Task: estimate the PBEsol, harmonic result for Mg₂ThSiN₄ (space group I4̄2m, tetragonal).
Answer: lowest optical phonon at Γ (negative if imaginary) by PBEsol 123 cm⁻¹, highest phonon at Γ without the LO shift by PBEsol 744 cm⁻¹, lowest phonon among the waves that double the cell (negative if imaginary) by PBEsol 22 cm⁻¹, most imaginary phonon (negative, or 0 if there is none) by PBEsol 0 cm⁻¹, top of the phonon spectrum by PBEsol 859 cm⁻¹ and mean phonon frequency by PBEsol 406 cm⁻¹